Task: estimate the DFT-PBEsol result for tetragonal Al₃Cu in I4/mmm.
Answer: volume 15 Å³/atom

Q: What does MACE-MPA-0 (machine-learned potential) give for tetragonal Ni₂YB₂C in I4/mmm ((001) biaxial strain, ε = -1%)?
A: The energy relative to the unstrained cell is 2.151 meV/atom and the mean in-plane stress, positive in tension is -3.245 GPa.